compound  symmetry  case  theory  remark  CQ(¹⁴N) [MHz]  atomic spin population (Voronoi partitioning) [electrons]
AlN  -  Ge-Ge pair (Ge_Al–Ge_Al), charge +1, spin 1/2, about Cs symmetry, nucleus: N with 3 Al at 1.90 to 1.91 Å and 1 Ge at 1.94 Å, 1.94 Å from the atom with the most spin, mean of 2 alike  r2SCAN on HSE06 geometries  this charge is never the stable one  1.71  0.066
h-BN  P6_3/mmc, #194  Be-Be pair (Be_B–Be_B), at the measured lattice, charge +1, spin 3/2, about C1 symmetry, nucleus: N with 1 B at 1.43 Å and 2 Be at 1.58 to 1.62 Å, with the most spin  r2SCAN on HSE06 geometries  -  5.38  0.728